DFT results

1. lithium fluoride, (001) thin film, roughly 10 Å in thickness, outermost Li sites occupied by Na: HSE06@PBE electron affinity 0.68 eV
2. orthorhombic calcium chloride (001) (#58), 10.3 Å thick: PBEsol electron affinity 1.71 eV
3. ordered Si0.5Sn0.5 (0001) (#187), slab thickness 20.9 Å, H-passivated: HSE06@PBE electron affinity 3.81 eV
4. Janus PtSSe, nanosheet, layer count 1: LDA (remark: doubtful) electron affinity 5.10 eV
5. chalcopyrite zinc silicon phosphide (110) (#122), 7.6 Å thick: PBEsol electron affinity 4.67 eV
6. ordered Mg0.5Zn0.5O (10-10) (#166), 5.3 Å thick: HSE06@PBE electron affinity 3.59 eV
7. cadmium(II) chloride (#166), nanosheet, 2 ML: PBE0@PBE electron affinity 3.54 eV
8. B3 aluminum arsenide (110), 6.1 Å thick: HSE06@PBE electron affinity 4.82 eV [experimental value: AlAs (F-43m): electron affinity = 3.5 eV (300 K)]
9. Mo2SeTe3 (Pmn21), sheet, 2 layers: r2SCAN+rVV10 (remark: doubtful) electron affinity 3.77 eV
10. wurtzite magnesia (11-20) (#186), 6.6 Å thick: r2SCAN electron affinity 2.16 eV [experimental value: MgO (Fm-3m): electron affinity = 1 eV]
11. monoclinic InGaO3 (C2/m), (001) surface, 5.9 Å film: PBEsol electron affinity 5.86 eV
12. Cs2S3 (Cmc21), (100) surface, 15.1 Å film: PBEsol electron affinity 2.88 eV